{"compound": "BaCa2SiO5", "space_group": "P-42m, #111", "method": "r2SCAN+D4", "remark": "doubtful: the cell and its end members may not have kept one structure", "energy of mixing from Ba3SiO5 and Ca3SiO5 in the P-43m structure [meV/atom]": 72.52}